First-principles data

A germanium–magnesium defect pair (Ge$_{Al}$–Mg$_{Al}$) in 2H-AlN (charge -1, spin 1/2, about C1 symmetry, nucleus: Al with 4 N at 1.83 to 1.91 Å, 3.21 Å from the atom with the most spin) was studied in DFT-HSE06 (remark: this charge is never the stable one; rough, as it's sensitive to the k-mesh; the isotropic part lacks core polarization), where its isotropic component of the aluminum-27 hyperfine interaction equals 12.7 MHz and its ²⁷Al dipolar hyperfine coupling b (A$_{∥}$ = a$_{iso}$ + 2b) equals 1.40 MHz.
Within r2SCAN on HSE06 geometries, a gallium–copper defect pair (Ga$_{Al}$–Cu$_{i}$) in α-Al$_{2}$O$_{3}$ (R-3c, rhombohedral) (charge +2, spin 1/2, about C1 symmetry, nucleus: Al with 6 O at 1.81 to 2.00 Å and 1 Cu at 2.24 Å, 2.24 Å from the atom with the most spin) (remark: the isotropic part lacks core polarization) is found to have an isotropic component of the aluminum-27 hyperfine interaction of -5.82 MHz and a ²⁷Al dipolar hyperfine coupling b (A$_{∥}$ = a$_{iso}$ + 2b) of 0.83 MHz.